Task: estimate the PBEsol result for FePtCo2Mn8 in Pm (remark: doubtful).
Answer: total magnetic moment per atom 0.0 μB per atom

Q: What does PBEsol give for KFeO3 in Pm-3m?
A: The total magnetic moment per atom is 0.8 μB per atom.

Task: estimate the PBEsol result for Heusler Co2FeGa.
Answer: total magnetic moment per atom 1.2 μB per atom
In experiments on Co2FeGa (Fm-3m), the saturation moment per atom is 1.29 μB.

Q: What does HSE12 give for half-Heusler TmPdSb (remark: doubtful: the run may have ended in a false, metastable or unconverged electronic or spin state)?
A: The total magnetic moment per atom is 0.6 μB per atom.

Task: estimate the r2SCAN result for Co2PtPdCuSi in P-4m2, tetragonal (2:2 superlattice).
Answer: total magnetic moment per atom 0.5 μB per atom

Q: What does LDA (VWN) give for L10 CoNi in P4/mmm (1 + 1 superlattice)?
A: The total magnetic moment per atom is 1.1 μB per atom.
Measurements on Co0.5Ni0.5 (alloy, fcc, Fm-3m) find a saturation moment per atom of 1.173 μB (298 K).

Q: What does r2SCAN give for Mn4FeCoNi2 in Pmmm, orthorhombic (1:1 superlattice)?
A: The total magnetic moment per atom is 2.1 μB per atom.

Q: What does WC give for U2BiSbTe2 in P-4m2 (1 + 1 superlattice)?
A: The total magnetic moment per atom is 0.9 μB per atom.